Crystal	Space group	Functional	Remark	Result	expt.
Eu3Al2P4	C2/c	DFT (r2SCAN)	-	maximum on-site magnetic moment 6.82 μ_B; spontaneous magnetization 1.16 T; absolute value of the spin polarization at EF 100 %; energy gain of the FM state over the most stable alternative spin configuration 10 meV per magnetic atom	-
K3SrCo4O8	P-4	r2SCAN+U	-	maximum on-site magnetic moment 2.74 μ_B; spontaneous magnetization 0.05 T; energy gain of the FM state over the most stable alternative spin configuration -185 meV per magnetic atom	-
Gd2Re2Be15	R-3m	DFT (r2SCAN)	-	maximum on-site magnetic moment 7.16 μ_B; spontaneous magnetization 0.00 T; absolute value of the spin polarization at EF 0.0 %; energy gain of the FM state over the most stable alternative spin configuration -12 meV per magnetic atom	-
CsKCrI5	P42mc	DFT (r2SCAN)	-	maximum on-site magnetic moment 3.01 μ_B; spontaneous magnetization 0.09 T; energy gain of the FM state over the most stable alternative spin configuration 1 meV per magnetic atom	-
CuGaF6	P21/c	DFT-PBE	-	maximum on-site magnetic moment 0.94 μ_B; spontaneous magnetization 0.00 T; energy gain of the FM state over the most stable alternative spin configuration -171 meV per magnetic atom	-
Cs8Co5O14	P321	r2SCAN+U	the magnetic order is undecided	maximum on-site magnetic moment 2.83 μ_B; spontaneous magnetization 0.08 T; energy gain of the FM state over the most stable alternative spin configuration -276 meV per magnetic atom	-
TlFeO2	R32	hybrid DFT (HSE06)	-	maximum on-site magnetic moment 3.71 μ_B; spontaneous magnetization 0.00 T; energy gain of the FM state over the most stable alternative spin configuration -308 meV per magnetic atom	-
PbCo(SeO3)2	P21	r2SCAN+U	-	maximum on-site magnetic moment 2.61 μ_B; spontaneous magnetization 0.00 T; energy gain of the FM state over the most stable alternative spin configuration -9.7 meV per magnetic atom	-
CuMn(TeO3)2	P21/c	DFT (r2SCAN)	-	maximum on-site magnetic moment 4.02 μ_B; spontaneous magnetization 0.00 T; energy gain of the FM state over the most stable alternative spin configuration -56 meV per magnetic atom	-
LiNiO2 (lithium nickel dioxide)	C2/m	r2SCAN+U	-	maximum on-site magnetic moment 0.98 μ_B; spontaneous magnetization 0.00 T; energy gain of the FM state over the most stable alternative spin configuration -7 meV per magnetic atom	-
Cs2VI2Cl3	Cmmm	r2SCAN+U+rVV10	-	maximum on-site magnetic moment 1.81 μ_B; spontaneous magnetization 0.00 T; energy gain of the FM state over the most stable alternative spin configuration -11 meV per magnetic atom	-
TiMn2Au2	I4/mmm	DFT (r2SCAN)	-	maximum on-site magnetic moment 4.02 μ_B; spontaneous magnetization 0.00 T; absolute value of the spin polarization at EF 0.0 %; energy gain of the FM state over the most stable alternative spin configuration -174 meV per magnetic atom	-
CsCu3O4	P4/mmm	r2SCAN+rVV10	-	maximum on-site magnetic moment 0.53 μ_B; spontaneous magnetization 0.00 T; energy gain of the FM state over the most stable alternative spin configuration -97 meV per magnetic atom	-
GdNiPtZn3	R3m	r2SCAN+rVV10	-	maximum on-site magnetic moment 7.07 μ_B; spontaneous magnetization 0.00 T; absolute value of the spin polarization at EF 0.0 %; energy gain of the FM state over the most stable alternative spin configuration -6.4 meV per magnetic atom	-
MgFeIrS4	Imma	DFT (r2SCAN)	-	maximum on-site magnetic moment 3.44 μ_B; spontaneous magnetization 0.00 T; energy gain of the FM state over the most stable alternative spin configuration -131 meV per magnetic atom	-
Lu2CoIn	Fm-3m	DFT (r2SCAN)	-	maximum on-site magnetic moment 1.79 μ_B; spontaneous magnetization 0.00 T; absolute value of the spin polarization at EF 0.0 %; energy gain of the FM state over the most stable alternative spin configuration -6 meV per magnetic atom	-
K2CuMnF6	P4/mmm	r2SCAN+U	-	maximum on-site magnetic moment 4.11 μ_B; spontaneous magnetization 0.34 T; absolute value of the spin polarization at EF 100 %; energy gain of the FM state over the most stable alternative spin configuration 13.5 meV per magnetic atom	-
Mn3SeS2	Imm2	DFT (r2SCAN)	-	maximum on-site magnetic moment 4.14 μ_B; spontaneous magnetization 0.00 T; energy gain of the FM state over the most stable alternative spin configuration -172 meV per magnetic atom	-
LaMoN3H2	P4mm	DFT (r2SCAN)	the magnetic order is undecided	maximum on-site magnetic moment 0.16 μ_B; spontaneous magnetization 0.05 T; absolute value of the spin polarization at EF 2 %; energy gain of the FM state over the most stable alternative spin configuration 1 meV per magnetic atom	-
NaBiCu2O4	Fmm2	DFT (r2SCAN)	-	maximum on-site magnetic moment 0.48 μ_B; spontaneous magnetization 0.00 T; absolute value of the spin polarization at EF 0.0 %; energy gain of the FM state over the most stable alternative spin configuration -44 meV per magnetic atom	-
LiMnF4	P21/c	r2SCAN+U+rVV10	the magnetic order is undecided	maximum on-site magnetic moment 3.28 μ_B; spontaneous magnetization 0.72 T; energy gain of the FM state over the most stable alternative spin configuration 0.0 meV per magnetic atom	-
CsCl-type TiCo	-	DFT (r2SCAN)	-	maximum on-site magnetic moment 1.41 μ_B; spontaneous magnetization 0.39 T; absolute value of the spin polarization at EF 66 %; energy gain of the FM state over the most stable alternative spin configuration 88 meV per magnetic atom	-
Fe2O3	Pbcn	DFT-PBE	-	maximum on-site magnetic moment 3.10 μ_B; spontaneous magnetization 0.00 T	Fe2O3 (maghemite (γ)): saturation magnetisation 0.528 T; Fe2O3 (α, corundum, R-3c): ordered moment 5 μB (for Fe, approximate, neutron diffraction)
GdPt2Cd5	Immm	DFT (r2SCAN)	the magnetic order is undecided	maximum on-site magnetic moment 7.05 μ_B; spontaneous magnetization 0.00 T; absolute value of the spin polarization at EF 0.0 %; energy gain of the FM state over the most stable alternative spin configuration -4 meV per magnetic atom	-